GAM gives TaZrC (space group No. 157) a formation energy of -0.14 eV atom⁻¹.
vdW-DF-C09 gives La2AgAuIn2Ga4 (space group C2) a N(E) within ~0.2 eV of EF of 0.312 states/eV per atom.